## Ga2BaSe4 (space group No. 97)
r²SCAN+rVV10 results
formation energy: -1.27 eV per atom

## IrMg2H2 (space group No. 65)
DFT-r2SCAN results
formation energy: -0.43 eV per atom

## tantalum monosulfide (space group No. 194)
DFT-r2SCAN results
formation energy: -0.80 eV per atom

## strontium digallide (space group No. 141)
DFT-r2SCAN results
formation energy: -0.56 eV per atom

## magnesium molybdate (space group No. 141)
DFT-r2SCAN results
formation energy: -2.40 eV per atom
measured: MgMoO4 (C2/m): formation enthalpy = -329.9 kcal/mol (298 K)

## Pt2CaSi2 (space group No. 139)
DFT-PBEsol results
formation energy: -0.94 eV per atom

## ZnSb2F8 (space group No. 12)
HSE06+D3 results
formation energy: -2.36 eV per atom

## Bi2PbK (space group No. 123)
r²SCAN+rVV10 results
formation energy: -0.19 eV per atom